Simulation summary

We ran r²SCAN on the (110) InN surface in F-43m and found that its surface energy is 1.53 J/m^2. When the (110) Ta2FeCo3Al2 surface in Pn-3m is calculated with r²SCAN, the surface energy is 2.68 J/m^2. When the (103) CuHg2BS4 surface in I-4 is calculated with r²SCAN, the surface energy is 0.36 J/m^2. We ran r²SCAN on the (11-20) Li3Ta8Co8Ga3Sn5 surface in R3m (no spin) and found that its surface energy is 2.40 J/m^2.